DFT results

rev-vdW-DF2//r2SCAN+rVV10 run on pristine (100) surface of TiN, reaction HexSH → C6H13S* + H* (by S-H scission, on the surface's metal atoms; HexSH = hexanethiol), in-plane cell area 1.16 nm² (remark: not checked against measurements) finished: reaction energy (from the separated reactants to the adsorbed products, with the surface annealed) = -1.33 eV
HSE06-D3(BJ)//r2SCAN+rVV10 run on amorphous SiO2 with 4.1×10¹⁴ OH/cm², inhibitor layer of FC6H4NH2 (bound by FC6H4NH2 + OH* → C6H5NF* + H2O), in-plane cell area 1.45 nm² (remark: r2SCAN+rVV10 missed its lab check on layers' densities and losses; one patch of a glass that a learned potential made; the full layer is unfavourable at 200 °C and 100 Pa; the slab has a lower form; this layer may not form) finished: reaction energy per added molecule (from 2.8 to 3.4 per nm²) = 0.19 eV, reaction energy per added molecule (from 3.4 to 4.1 per nm²) = 0.85 eV
r2SCAN-D4//ωB97X-D3(BJ) run on gas-phase dissociative electron attachment e⁻ + nBu → CH3CH2CH2CH⁻ + H, parent molecule: butyl radical (remark: not checked against measurements) finished: thermochemical threshold energy at 0 K = 4.02 eV
r2SCAN+rVV10 run on substrate-free HfO2 film 6 cation layers thick, cut parallel to the (100) plane of the non-polar Pbcn crystal, ε_∥ = -3% (biaxial), both faces clean, (hkl) in the 4.9 × 5.7 × 5.2 Å setting (remark: not checked against measurements; the film left that phase as it relaxed, and what it became depends on the search; the k-mesh can miss a band edge) finished: ionisation energy (mean of both faces) = 7.66 eV, electron affinity (mean of both faces) = 3.48 eV, calculated band gap (counting any surface states) = 4.19 eV